{"compound": "Sn2SiGe3", "space_group": "Cm", "system": "(010) surface, 6.3 Å film, hydrogen-capped", "method": "PBEsol+D3(BJ)", "ionization potential [eV]": 4.62}
{"compound": "Ga2AlSb3(100)", "space_group": "No. 44", "system": "slab thickness = 4.4 Å", "method": "MACE-MPA-0 (machine-learned potential)", "surface energy [J/m2]": 0.41}
{"compound": "LiY3S3Se2", "space_group": "No. 189", "method": "PBEsol", "remark": "doubtful", "reciprocal of the direction-averaged inverse hole effective mass [m₀]": 0.894}
{"compound": "RuIr3O8", "space_group": "No. 12", "system": "N substitutional on O (NO) (site 3 of 3), with 12.5% nitrogen", "method": "LDA", "mean density of states in a window of roughly ±0.4 eV centred on EF [states/eV per atom]": 0.424}
{"compound": "Tl2ZnGeSe4(100)", "space_group": "No. 121", "system": "slab thickness = 11.9 Å", "method": "PBEsol", "surface energy [J/m2]": 0.20}
{"compound": "hafnium germanate (HfGeO4)", "space_group": "No. 14", "method": "LDA", "remark": "doubtful: it includes the strain energy of another functional's geometry", "E_f [eV/atom]": -2.86}
{"compound": "PtNi3Si4", "space_group": "Pmc21", "system": "neutral Ni-on-Si antisite (site 3 of 4), 32-atom cell", "method": "PBE", "mean density of states in a window of roughly ±0.4 eV centred on EF [states/eV per atom]": 0.360}
{"compound": "NbSn3S8", "space_group": "No. 164", "system": "2D sheet, 1-layer", "method": "PBE+D3(BJ)", "E_vac − EF [eV]": 5.82}
{"compound": "iron palladium (FePd)", "space_group": "No. 166", "system": "Ag substitutional on Pd (AgPd), with 12.5% silver", "method": "PBE", "mean density of states in a window of roughly ±0.4 eV centred on EF [states/eV per atom]": 0.943, "spin polarization around the Fermi energy [%]": -67.43, "cell spin magnetic moment [Bohr magnetons]": 25.19, "max. atomic spin moment ms [Bohr magnetons]": 2.952}
{"compound": "InGaAl2O6", "space_group": "No. 8", "method": "PW91", "reciprocal of the direction-averaged inverse hole effective mass [m₀]": 2.708}
{"compound": "NbW2CrP2", "space_group": "P4mm", "system": "Hf substituting for Nb, 1 in 4", "method": "r2SCAN", "mean density of states in a window of roughly ±0.4 eV centred on EF [states/eV per atom]": 0.462}
{"compound": "CaF2-type platinum dialuminide(110)", "system": "slab thickness = 12.6 Å", "method": "r2SCAN", "remark": "doubtful", "mean density of states in a window of roughly ±0.2 eV centred on EF [states/eV per atom]": 0.369}
{"compound": "In4GaAlN6", "space_group": "No. 156", "system": "S substitutional on N (SN) (site 4 of 6), 1-in-18 replacement", "method": "PBE", "remark": "doubtful: it includes the strain energy of another functional's geometry", "substitution energy [eV]": 0.54}
{"compound": "HgPb2Sn", "space_group": "No. 8", "method": "PET-OMAD-S (machine-learned potential)", "remark": "doubtful", "θD^el [K]": 85.60}
{"compound": "GaAl2P3", "space_group": "I-4m2", "system": "(100) surface, 5.8 Å film", "method": "PET-MAD-S 1.6+D3(BJ) (machine-learned potential)", "surface energy [J/m2]": 1.17}
{"compound": "In2Ga4N3As3", "space_group": "No. 8", "method": "r2SCAN", "a-axis length [Å]": 12.85, "lattice parameter b [Å]": 3.698, "cell parameter along the c axis [Å]": 9.633, "β (conventional cell) [°]": 109.2}
{"compound": "RuCu2(001)", "space_group": "No. 139", "system": "slab thickness = 5.8 Å", "method": "PET-MAD-S 1.6 (machine-learned potential)", "surface energy [J/m2]": 1.87}
{"compound": "CsCl-type TiZn", "system": "neutral Zn antisite on the Ti site (ZnTi), in the titanium-rich limit, using a cell of 32 atoms", "method": "MACE-MPA-0+D3(BJ) (machine-learned potential)", "E_form [eV]": 0.81}
{"compound": "rock-salt zirconium nitride", "space_group": "No. 225", "system": "P substitutional on N (PN), 1-in-16 replacement", "method": "r2SCAN", "a-axis length [Å]": 4.637, "doped-site bond distance d_avg, averaged over the 6 nearest neighbours [Å]": 2.448, "change in average atomic volume [%]": 3.332}
{"compound": "FeNiB2(100)", "space_group": "No. 31", "system": "slab thickness = 9.2 Å", "method": "PBE", "remark": "doubtful", "mean density of states in a window of roughly ±0.2 eV centred on EF [states/eV per atom]": 0.483}
{"compound": "cadmium chloride (CdCl2)", "space_group": "No. 12", "system": "In substitutional on Cd (InCd), 1-in-12 replacement", "method": "PBE+D3(BJ)", "cell spin magnetic moment [Bohr magnetons]": 1, "max. atomic spin moment ms [Bohr magnetons]": 0.387}
{"compound": "BaSrAu4O8", "space_group": "No. 82", "method": "MACE-MPA-0 (machine-learned potential)", "volume per atom [Å³/atom]": 15.4}
{"compound": "ThCr2Si2-type SrCo2P2", "space_group": "No. 139", "method": "PBEsol", "mean density of states in a window of roughly ±0.2 eV centred on EF [states/eV per atom]": 0.725, "spin polarization around the Fermi energy [%]": 29.39, "max. atomic spin moment ms [Bohr magnetons]": 0.311}
{"compound": "RuNiGe2(001)", "space_group": "No. 4", "system": "slab thickness = 4.7 Å", "method": "revPBE", "remark": "doubtful: it includes the strain energy of another functional's geometry", "surface energy [J/m2]": 0.96}
{"compound": "PbCdSeTe", "space_group": "No. 160", "system": "neutral Pb antisite on the Te site (PbTe), 28 atoms/cell", "method": "LDA", "calculated gap between the highest occupied and lowest unoccupied levels [eV]": 0.000}
{"compound": "Y3Ag3Pb2Si", "space_group": "No. 189", "method": "r2SCAN", "remark": "doubtful: it includes the strain energy of another functional's geometry", "energy of mixing ΔE_mix (reference states: YAgPb and YAgSi, both in space group P-62m) [meV per atom]": 37.69}
{"compound": "InGa3Se3S", "space_group": "No. 156", "method": "PBE+D3(BJ)", "a-axis length [Å]": 3.787, "cell parameter along the c axis [Å]": 16.04}
{"compound": "ordered In0.5Ga0.5S", "space_group": "No. 160", "method": "PBE+D3(BJ)", "E_f [eV/atom]": -0.65}
{"compound": "ordered HfS1.5Se0.5", "space_group": "No. 8", "method": "MACE-MPA-0+D3(BJ) (machine-learned potential)", "remark": "without LO-TO splitting", "highest phonon wavenumber at q = 0 (without LO–TO splitting) [cm⁻¹]": 323}
{"compound": "Zr6CuBi2", "space_group": "No. 189", "method": "SCAN", "mean density of states in a window of roughly ±0.4 eV centred on EF [states/eV per atom]": 0.734}
{"compound": "CoFe", "space_group": "No. 11", "measured": "CoFe (Pm-3m): ordered moment 2.9 μB (for Fe)", "method": "PBEsol", "mean density of states in a window of roughly ±0.2 eV centred on EF [states/eV per atom]": 0.902, "Fermi velocity averaged over the Fermi surface [10⁵ m/s]": 3.276, "spin polarization around the Fermi energy [%]": -62.59, "max. atomic spin moment ms [Bohr magnetons]": 2.552}
{"compound": "rutile-type silica(110)", "system": "slab thickness = 8.9 Å", "measured": "SiO2 (amorphous): ionisation energy 9.4 eV", "method": "PBE", "ionization potential [eV]": 7.70}